clean Ru(0001) surface, reaction Ru(EtCp)2 → C14H17Ru* + H* (by C-H scission; Ru(EtCp)2 = bis(ethylcyclopentadienyl)ruthenium) at a full inhibitor layer of chlorotrimethylsilane (bound by SiMe3Cl → SiC3H8Cl* + ½ H2; 1.9 per nm²), A = 1.57 nm², P = 10 Pa; transition-state theory on optB88-vdW//r2SCAN+rVV10 (remark: not checked against measurements; an unconfirmed saddle; other bonds change too; the inhibitors move aside, over an unknown barrier; with estimated vibrations); log10 of the reverse rate constant in s⁻¹ at 250 °C 12.3; log10 of the reaction probability at 250 °C 0.0
diamond cubic Si, fluorine–platinum complex (F_i–Pt_Si), charge 0, spin 1/2, about Cs symmetry, nucleus: Si with 4 Si at 2.36 Å, 5.93 Å from the atom with the most spin, mean of 2 alike; HSE06 (remark: sensitive to the k-mesh; the isotropic part lacks core polarization); ²⁹Si principal hyperfine coupling constant (smallest in magnitude) -25.0 MHz; ²⁹Si hyperfine parameter A2 (principal values ordered by magnitude) -25.7 MHz; largest-magnitude principal component of A(²⁹Si) -38.0 MHz
amorphous InGaZnO4, O atom (bonded to 1 In and 2 Ga; 2.77 Å from the defect) at an O vacancy holding two H (charge 0; as two H on metals; the missing O was bonded to 1 In, 1 Ga and 1 Zn; nearest metals Ga at 1.8 Å, Zn at 2.2 Å, In at 2.3 Å, Zn at 2.8 Å and Ga at 3.6 Å); r²SCAN (remark: such values missed their lab check; a learned potential made the glass; includes a lasting rearrangement of the glass); ¹⁷O quadrupolar coupling constant C_Q 4.76 MHz; electric field gradient asymmetry parameter 0.36
amorphous SiO2 with 4.1 OH per nm², band of the Si-O stretch of OH bonded to Si (mixed with the motion of the slab's own bonds; the higher in wavenumber of 2 such; one mode per cell) at the reacting site before the step O-H* + SiMe3Cl → O-SiMe2Cl* + CH4, 1.5 nm² cell; rev-vdW-DF2 (remark: such values missed their lab check in r2SCAN+rVV10; one small patch, and a learned potential made the glass); ω_harm 933 1/cm
F-substituted O site in an a-SiO2 stack with W(110) electrodes on both sides and 1.8 more O per square nanometre, interface 1, 3.0 Å from the electrode's outermost plane, site bonded to 1 Si and 2 W, 8.8×10¹³ /cm²; HSE06 (remark: one site in one model; the defect moves or rebonds away from this site; includes a wider rearrangement of the stack; not checked against measurements); formation energy at the metal gate Fermi level, chemical potentials from F2 and O2 molecules -0.77 eV
clean Mo(110) surface, reaction MoO2Cl2 → MoO2Cl* + Cl* at a full inhibitor layer of methoxytrimethylsilane (bound by SiMe3(OMe) → SiC4H11O* + ½ H2; 2.6 per nm²), less one molecule per cell,, A = 1.54 nm², P = 10 Pa; transition-state theory on rev-vdW-DF2//r2SCAN+rVV10 (remark: not checked against measurements; the product can fall back, so it assumes a further step that takes 1 s; with estimated vibrations); log10(r_net / s⁻¹) per site at 250 °C, competing reactions neglected -0.3; log10(r_net / s⁻¹) per site at 400 °C, competing reactions neglected -0.2; log10(r_net / s⁻¹) per site at 550 °C, competing reactions neglected -0.2
Cl2/β-Si3N4(0001) adsorption system with site densities of 6.0 per nm² for NH2 and 6.0 per nm² for NH, molecular adsorption, coverage 0.67 nm⁻²; r2SCAN+rVV10; E_def,surf 0.34 eV; adsorbate strain energy (distortion/interaction analysis) 0.33 eV; interaction energy (E_int) of the distorted fragments, adsorbate and surface -1.41 eV; nonlocal dispersion contribution to the adsorption energy -0.20 eV; ZPE change on adsorption 0.03 eV; highest adsorbate harmonic frequency 314 1/cm
free-standing (001) slab of polar orthorhombic (Pca21) HfO2 with 4 cation layers, polar along c, each face carrying 2 H2O per 26 Å² surface cell; HSE06 on r2SCAN+rVV10 geometries (remark: not checked against measurements); ΔE_bulk of the parent phase relative to the m-phase (P21/c) 72.4 meV per cation